C out-diffusion at Si-terminated IrSi(011), axes b < a < c, 1.3 C atoms/nm², from its most stable site 2.15 to 4.3 Å deep to that up to 2.15 Å deep | rev-vdW-DF2 (remark: not checked against measurements; a whole plane shifted sideways, so it may depend on the slab's size) | overall activation barrier Ea (not ZPE-corrected) 1.52 eV | ΔZPE‡ -0.02 eV | kinetic prefactor (300 °C) 7.3e+12 s⁻¹
gaseous CrBr3⁺, triplet, cation of: chromium tribromide | ωB97X-D3(BJ) (remark: a ground state's spin is unsure) | shortest central atom–ligand distance d(Cr–Br) 2.172 Å | max. central atom-ligand distance d(Cr-Br) 2.184 Å | smallest angle subtended at chromium by two bonded bromine atoms 113 degrees | largest ∠Br–Cr–Br 121 degrees
AlH2Cp adsorbed on Al-terminated Al3Ti(110) | rev-vdW-DF2 (remark: this method missed its lab check on binding energies) | harmonic Gibbs free energy of adsorption at 10 Pa and 200 °C -0.86 eV | harmonic Gibbs free energy of adsorption at 10 Pa and 300 °C -0.58 eV | harmonic Gibbs free energy of adsorption at 10 Pa and 400 °C -0.30 eV
α-quartz SiO2 (P3221), interstitial Cr, in the lowest form on its migration path | DFT (r2SCAN) (remark: a rival form or path lies close; not checked against measurements) | relaxation volume of the defect with charge 0 27.8 Å^3
reaction H2O* + I* → HI* + OH* on Ru/Si-terminated CsCl-type RuSi(110) | r2SCAN+rVV10//rev-vdW-DF2 (remark: not checked against measurements) | energy of reaction with all species adsorbed separately 1.19 eV
Br-covered Nb(110) (3.3 Br atoms per nm² on the terrace), etch step *NbBr3 + *Br → NbBr4(g) (the Nb is an adatom, and takes Br from the terrace), surface unit cell of 1.23 nm² | RPBE//r2SCAN+rVV10 (remark: not checked against measurements; a higher saddle may lie on the way; other bonds change too; the open-shell product is less sure) | overall activation energy with desorption included, taken as the largest climb from any state to a later one 3.30 eV
single N-for-O substitution in an amorphous oxide with cation composition In:Ga:Zn = 1:3:2, site average, EF at the conduction-band edge, referenced to ½N2 and ½O2 | DD-PBE0 (remark: a learned potential made the glass; not checked against measurements, and a related check on crystals missed) | E_form, charge state +1 6.45 eV | E_form, charge state -1 3.11 eV
Ru self-diffusion along the coincidence interface of Ru(0001) with β-Si3N4(0001), 25:3 coincidence cell, rotation angle 30°, Si3N4 strained by 2.6% and 2.6% | DFT (r2SCAN) (remark: this method missed its lab check; an idealized interface) | migration activation energy of Ru monovacancies along [2-1-10] 1.93 eV | migration activation energy of Ru monovacancies along [01-10] 1.93 eV
NH3 adsorbed on Ni-terminated δ-Ni2Si(100) (axes b < a < c), 1.05 nm² surface supercell | harmonic free energies on r2SCAN+rVV10//rev-vdW-DF2 (remark: not checked against measurements; rough, and ignores reactions) | equilibrium adlayer density at 200 °C in 10 Pa NH3 1.9 per nm² | equilibrium adlayer density at 300 °C in 10 Pa NH3 1.0 per nm² | equilibrium adlayer density at 400 °C in 10 Pa NH3 0.0 per nm²
Al2O3 (amorphous, 7.2 surface OH per nm²), surface O atom (bonded to H and 2 Al; donating an H bond to O; 2.6 Å below the adsorbate-free surface's top heavy atom) beside intact adsorbed ZrCl4, θ = 0.90 nm⁻² | r2SCAN on r2SCAN+rVV10 geometries (remark: one small patch, and a learned potential made the glass; the surface is metastable, as it has a lower form; a bond of the surface opens) | initial-state Bader charge of O (no core hole) -1.54 e | Bader charge on O in the core-hole state, including the charge of the hole -0.91 e
an intermediate of the gas-phase ligand exchange CoCl2 + BH3 → CoHCl + BH2Cl, quartet, with both the old and the new bonds | ωB97X-D3(BJ) | fragment spin population of reactant 1 2.86
gaseous CF3CH2I, name: 1,1,1-trifluoro-2-iodoethane | CCSD(T)//ωB97X-D3(BJ) | vertical ionization energy 9.90 eV | adiabatic ionization potential 9.80 eV